First-principles data

Q: What does r2SCAN on r2SCAN+rVV10 geometries give for the reaction Si-O + HCl → Si-Cl + H-O of one molecule with one Si-O bond in Al2SiO5 (amorphous) (single typical site: bond length 1.61 Å, Si under attack with 4 O neighbors, departing O with 2 Si neighbors and a bond angle of 144°) (remark: not checked against measurements; a learned potential made the glass; other bonds change too; the search is unsure in glasses with a metal; includes a lasting rearrangement of the glass)?
A: The ΔE(free molecule + empty glass → pre-reaction complex) is -0.06 eV.